| Compound | Symmetry | System | Functional | V/N [Å³ per atom] |
|---|---|---|---|---|
| SrTiH₄ | No. 166 | - | PET-MAD-S 1.6 (machine-learned potential) | 10.7 |
| Mg₂PbBe₂Te₅ | No. 160 | - | PBEsol | 30.3 |
| Ba₂SBr₂ | No. 166 | - | r2SCAN+rVV10 | 37.5 |
| Co₂Pt₅Ge₃Si₅ | No. 160 | - | r2SCAN | 16.1 |
| V2Ru | I4/mmm | - | HSE12s | 12.9 |
| WIr₄Ag₃ | No. 139 | - | r2SCAN | 15.4 |
| Nb2Mo3Se10 | Cm | -3.6% biaxial strain in the (001) plane | rVV10 | 20.5 |
| CrNi6Sb | P4/mmm | +1.6% uniaxial strain along [110] | PBEsol | 11.6 |